Simulation summary

Within DFT-HSE06, Ti2Pt3Zn (C2/m) is found to have a net spin moment of 0.11 μB per atom.

Within DFT-HSE06, the (100) face of Co4Ni5 (I4/mmm) (11.0 Å thick film) is found to have a density of states N(E) averaged over approximately E_F ± 0.2 eV of 0.222 states/eV per atom, a spin polarisation in the vicinity of the Fermi level of 0.46 % and a largest atomic spin magnetic moment of 2.251 μB.

ScRhCuSi2 (I-4m2) was studied in DFT-HSE06 (remark: doubtful: it includes the strain energy of another functional's geometry), where its ΔE_f equals -0.81 eV per atom.

Within r2SCAN+SOC, the (100) face of LaPdZn2Si (Imm2) (8.5 Å thick film) is found to have a density of states N(E) averaged over approximately E_F ± 0.2 eV of 0.444 states/eV per atom.

HfPdSi (P21/m) was studied in r2SCAN+D3(BJ), where its density of states N(E) averaged over approximately E_F ± 0.4 eV equals 0.282 states/eV per atom.

Within PBEsol+DMFT, TiAu2 (I4/mmm) is found to have a maximum long-time d-shell magnetic moment in the paramagnetic phase of 0.416 μB and a largest instantaneous d-shell moment m_inst of 1.686 μB.

Within DFT-PBEsol, CaYSeS (R3m) is found to have an elastic constant C13 of 51.80 GPa, an elastic constant C33 of 116.9 GPa, an elastic constant C44 of 63.36 GPa, a Hill-averaged Poisson ratio of 0.237, an isotropic aggregate V_P of 5.541 km/s and a v_t (polycrystal) of 3.252 km/s.

Within DFT-PBEsol, the (11-20) face of Hf2ZrNbN4 (P-6m2) (7.7 Å thick film) is found to have a surface energy per unit area of 2.68 J/m².

Within rev-vdW-DF2, the (0001) face of Rh (R-3m) (6.5 Å thick film) is found to have a theoretical band gap E_g of 0.00 eV. In the lab, bulk Rh (Fm-3m) shows a band gap of 0 eV (a metal, no gap).

The (001) face of EuPtGe (P2_13) (9.7 Å thick film) was studied in DFT-HSE06 (remark: doubtful: the cells may differ in a second way, such as a distortion that only some of them made, so their differences needn't come from the stated change), where its WF equals 3.76 eV.

Within DFT-PBEsol, FeCoPt6Ni6 (Cm) is found to have a ΔE_f of -0.01 eV per atom.

The (100) face of Pt5Cu2Ga (Pbam) (13.4 Å thick film) was studied in HISS, where its density of states N(E) averaged over approximately E_F ± 0.2 eV equals 0.387 states/eV per atom.